First-principles data

r²SCAN predicts that K₂CuSi₄O₁₀ (space group P2₁/m, #11) has a formation enthalpy of -2.63 eV atom⁻¹.